At the revPBE level, the lanthanum silicide La<sub>5</sub>Si<sub>3</sub> [I4/mcm] shows a μ<sub>spin</sub>(La) of 0.00 μ_B. At the rev-vdW-DF2 level, α-La shows a μ<sub>spin</sub>(La) of 0.00 μ_B.